{"formula": "zinc-blende CdTe", "sg": "F-43m", "lab value": "band gap = 1.5 eV (bulk)", "xc": "GW (G₀W₀@PBE)", "calculated minimum vertical band gap [eV]": 1.565}
{"formula": "wurtzite BeSe", "case": "+3% biaxial strain parallel to (0001), zero out-of-plane strain", "lab value": "unstrained BeSe (zincblende, F-43m): smallest direct gap = 5.5 eV (direct gap at zone centre)", "xc": "DFT-PBE", "calculated minimum vertical band gap [eV]": 3.635}
{"formula": "ZnNaHBr2", "sg": "#47", "case": "at a pressure of 5 GPa", "xc": "DFT-PBE", "calculated minimum vertical band gap [eV]": 2.353}
{"formula": "ZnHgSeTe", "sg": "P3m1", "xc": "HSEsol", "calculated minimum vertical band gap [eV]": 0.547}